Simulation summary

Formula  Space group  System  Theory  Remark  Result
reaction AlH(dmap)* → Al(dmap)* + H* on Al/Cu-terminated θ-CuAl2(101)  -  dmap: 1-dimethylamino-2-propoxide  harmonic transition-state theory on r2SCAN+rVV10//rev-vdW-DF2  the same calculation in rev-vdW-DF2 missed its lab check on barriers  log₁₀ of the forward rate constant k_f (s⁻¹) at 200 °C 9.5; log₁₀ of the forward rate constant k_f (s⁻¹) at 300 °C 10.1; log₁₀ of the forward rate constant k_f (s⁻¹) at 400 °C 10.5; log₁₀(k_−1/s⁻¹), reverse step, per site with θ = 1 for each reacting adsorbate, T = 300 °C 8.1
the gas-phase dissociation AlMe2(Me-amd) → AlMe(Me-amd) + CH3  -  Me-amd: N,N'-dimethylacetamidinato  CCSD(T)//ωB97X-D3(BJ)  not checked against measurements  bond strength (BDE, 0 K) 3.64 eV
uncovered (110) face of molybdenum  -  band of the in-plane vibration of H bonded to three Mo (mixed with the up-and-down vibration of H bonded to three Mo; 2 modes per cell) at the reacting site after the step SiH4 → SiH3* + H*, in-plane cell area of 1.1 nm²  PBEsol  not checked against measurements; the product may have lower forms  per-cell infrared absorption intensity for light polarized normal to the surface 0.1 km/mol
bixbyite In2O3  Ia-3  Te on O's site, net spin 1 μB at charge +5 and 0 μB at charge +4  HSE06  one charge is never the lowest (negative U); it has rearranged away from the named sites; an unsure charge correction; from an extrapolated curve; such barriers missed their lab check, and real ones can be far lower  classical activation energy for electron capture at charge +5, from the CC diagram 0.31 eV
OH-terminated anatase TiO₂(001) (4.7 terminal OH nm⁻²)  -  N atom (in C4H13N2OTi; bonded to 2 C and Ti; one of 2 alike) of the adsorbed product of the step O-Ti(NMe2)3* + OH → O-Ti(NMe2)2(OH)* + NMe2 (earlier: Ti(NMe2)4 binds at O-H and loses NMe2 as HNMe2), coverage = 0.78/nm2  PBEsol ΔSCF on r2SCAN+rVV10 geometries  its lab check passed, but had no case like this; the real surface's full reconstruction is left out; the product may have lower forms  E_B(N 1s) (adsorbate-free surface E_vac = 0, calibrated to one experimental line) 403.01 eV
polar orthorhombic (Pca21) ZrO2 with Se on 6.25% of the anion sites  -  stress-free, Zr32O60Se4 cell, lowest unconstrained path found for polarization reversal in 32 formula units  HSE06 on r2SCAN+rVV10 geometries  not checked against measurements  polarization reversal barrier 30.4 meV per formula unit
H substituting for one Si atom at a depth of 4.5 Å in Mo/Si-terminated tetragonal MoSi₂(110)  -  H at the side of the vacancy, vacancy formation included  RPBE on rescaled rev-vdW-DF2 geometries  the same calculation in rev-vdW-DF2 missed its lab check on pure metals  substitutional energy of H in place of Si (H from ½ H₂ gas, Si to bulk Si) 2.29 eV
reaction Ru(acac)3* + O* → Ru(CH3C(O)CHC(CH2)O)(acac)2* + OH* on Ru(10-15) precovered with 5.9 O per nm²  -  1.69 nm² cell, acac: acetylacetonate  rev-vdW-DF2  the layer rearranges into a higher form than its reference, and a lower one may exist; the search may have missed a lower arrangement of the layer  length of the breaking C-H bond in the transition state 1.39 Å; hydrogen-oxygen distance in the activated complex (bond being formed) 1.35 Å; abs(ν_imag) at the TS, rigid slab 1567 cm^-1; net Bader charge on the adsorbate in the activated complex -1.38 e; zero-point vibrational energy correction to the forward reaction barrier -0.15 eV
reactant complex of the gas-phase protolysis Ti(N(CH3)2)2Cl2 + HCOOH → Ti(N(CH3)2)(HCOO)Cl2 + HN(CH3)2  -  2S+1 = 1  PBE0-D3(BJ)//ωB97X-D3(BJ)  not checked against measurements  H_rel (298 K, separated reactants as zero) -39.2 kJ mol⁻¹
uncovered (111) face of rhodium  -  N atom (in C4H10NSi; bonded to 2 C and Si) of reacted SiH3(NEt2) (split into C4H10NSi (on Rh) and 3 × H (on Rh)), coverage = 1.01/nm2  r2SCAN ΔSCF on r2SCAN+rVV10 geometries  not checked against measurements; other products may be lower  core-level N 1s binding-energy shift (relative to N bonded to 2 C and Si in gaseous SiH3(NEt2), after adding the adsorbate-free surface's work function) -0.77 eV; initial-state part of the N 1s shift (relative to N bonded to 2 C and Si in gaseous SiH3(NEt2), after adding the adsorbate-free surface's work function) 1.56 eV; final-state (screening) part of the N 1s shift (relative to N bonded to 2 C and Si in gaseous SiH3(NEt2), after adding the adsorbate-free surface's work function) -2.33 eV
a Ga dangling bond (backed by three As) near the interface of HfO2 on GaAs(110)  -  1.0 Å into the GaAs from interface 2, the lower (110) face of GaAs against HfO2, total charge 0, reaction: Ga• + HCl → Ga-Cl + H  LC-ωPBE  one path at one site in one model; an end point may not be fully relaxed; not checked against measurements  reaction energy for infinitely separated reactants and products 0.59 eV
polar orthorhombic (Pca21) HfO2 with Sc on 12.5% of the cation sites and Mo on 6.25% of the cation sites  -  stress-free, one quasi-random Hf26Sc4Mo2O64 cell  PBEsol  not checked against measurements  direction-averaged optical permittivity 5.42
wurtzite AlN  P63mc  Hf on Al's site next to S on N's site, charge 0, spin 1, about C3v symmetry, nucleus: Al with 4 N at 1.89 to 1.93 Å, 4.39 Å from the atom with the most spin  HSE06  the isotropic part lacks core polarization  smallest-magnitude principal component of A(²⁷Al) -1.96 MHz; principal ²⁷Al hyperfine coupling of second-largest magnitude -1.96 MHz; largest-magnitude principal component of A(²⁷Al) -2.33 MHz
Ni(CO)₄ adsorbed on the N(CH₃)₂-precovered Si-terminated NiSi₂(111) surface (2.6 N(CH₃)₂/nm²)  -  in-plane cell area 1.15 nm²  rev-vdW-DF2  this method missed its lab check on clean surfaces; an adsorbed state may be short-lived  adsorption energy E_ads (negative = bound) -0.56 eV; adsorption energy penalty vs. the clean surface (positive = weaker binding) -0.19 eV
α-cristobalite SiO₂(101) slab with single (Q3) silanols at a coverage of 4.9 nm⁻²  -  O atom (in C4H10O2Sb; bonded to C and Sb) of the adsorbed product of the step O-H* + Sb(OEt)3 → O-Sb(OEt)2* + EtOH, coverage = 0.61/nm2  r2SCAN ΔSCF on r2SCAN+rVV10 geometries  its lab check passed, but had no case like this; the product may have lower forms  O 1s BE shift from the substrate line (initial-state part only) -0.53 eV
tetragonal Pt₂Si  #139  under (011)[111̄] shear, all other stress components relaxed  RPBE  past the peak, where the crystal may have given way  true stress in shear at 5.7% strain 2.83 GPa